DFT results

| compound | symmetry | system | functional | near-Fermi-level density of states (DOS, window half-width ≈ 0.4 eV) [states/eV per atom] |
|---|---|---|---|---|
| tetragonal CoNb4As | P4/mcc, #124 | neutral antisite As on the Nb sublattice, 24-atom simulation cell | r2SCAN meta-GGA | 0.737 |